First-principles data

Mg2AuZn3 (R-3m), Pb at the Mg position, dopant: Pb, 12.5% by DFT (LDA) (remark: doubtful) → electronic density of states near the Fermi level (within about 0.4 eV) 0.286 states/eV per atom
Hf3SSeTe4 (P3m1), neutral Hf vacancy (next to 3 S), cell size N_atoms = 36 by r2SCAN+rVV10 (remark: doubtful: the cell, or its vacuum, may be too small for this result) → electronic density of states near the Fermi level (within about 0.4 eV) 0.181 states/eV per atom
ScCoAl5 (P4/mmm) by DFT (LDA) → electronic density of states near the Fermi level (within about 0.4 eV) 0.333 states/eV per atom
Sc3Si (Pnma), neutral Sc vacancy (3-fold site), cell size N_atoms = 32 by HSEsol → electronic density of states near the Fermi level (within about 0.4 eV) 0.778 states/eV per atom